Simulation summary

Fe1 Na1 O3 in #227 by r2SCAN+U => formation energy from the elements -1.25 eV/atom
Cl1 Hg2 O1 in #15 by r2SCAN+rVV10 => bulk elastic modulus 62 GPa
In1 Se2 Ta1 in #187 by r2SCAN => formation energy from the elements -0.75 eV/atom
HfZr2Ir3Sb3 in Imm2 by r2SCAN => D$_{calc}$ 11.43 g/cc, cohesive energy per atom 6.28 eV/atom
B1 Be1 Fe1 in #129 by r2SCAN => magnetic moment per atom 0.00 μB/atom
Cs1 Mn1 Se4 V1 in #82 by r2SCAN => volume 31.7 A^3/atom
Fe3 O8 Sr3 in #65 by r2SCAN => formation energy from the elements -2.34 eV/atom
Ba2 O7 Sr1 Zr2 in #12 by r2SCAN => volume 15.7 A^3/atom
Ge1 Pt1 Sr1 in #62 by r2SCAN => formation energy from the elements -0.85 eV/atom
P1 Rh1 Se1 in #146 by r2SCAN => formation energy from the elements -0.75 eV/atom
Eu1 Ga3 Ir1 in #107 by r2SCAN => magnetic moment per atom 0.00 μB/atom
Cs3 S4 Ta1 in #217 by r2SCAN with spin-orbit coupling => spin-orbit split-off energy Δ$_{SO}$ (r2SCAN) 0.031 eV, r2SCAN spin splitting at the valence band maximum 0.000 meV, r2SCAN spin splitting at the conduction band minimum 1 meV, valley splitting Δ$_{v}$ of the valence band edge at the r²SCAN level 0.000 meV